formula & case & functional & remark & electron affinity [eV] \\
\hline
Mo2Te3S & 2D form, biaxial strain ε∥ = +2.4% & DFT (LDA) & doubtful & 4.05 \\
Zn2SeTe & 2D form, at the lattice parameters of Sn2SeTe & DFT (PBE) & doubtful: a control may not isolate what it is meant to, or may not be quite as described & 4.00 \\